Calculated properties

formula & symmetry & functional & bulk modulus [GPa] \\
\hline
YIr$_{2}$Al$_{3}$ & P6/mmm, hexagonal & MACE-MPA-0 (machine-learned potential) & 131 \\
Ca$_{3}$Tl$_{3}$Se$_{2}$SCl$_{3}$ & Cm, monoclinic & rVV10 & 27 \\
V$_{5}$Al & Cmmm, orthorhombic & PBEsol & 179 \\
Ba$_{2}$MgBi$_{2}$ & Cmc2$_{1}$, orthorhombic & PET-MAD-S 1.6 (machine-learned potential) & 24 \\
La4Ag3Zn & P4/mmm & PET-OMAD-S (machine-learned potential) & 52 \\
AsPS$_{3}$ & Pc, monoclinic & rVV10 & 21 \\
CsMg2Cd2Bi3 & P4mm & PET-OMat-S (machine-learned potential) & 17 \\
Hg2ZnSeTe2 & Imm2 & PET-OMAD-S (machine-learned potential) & 47 \\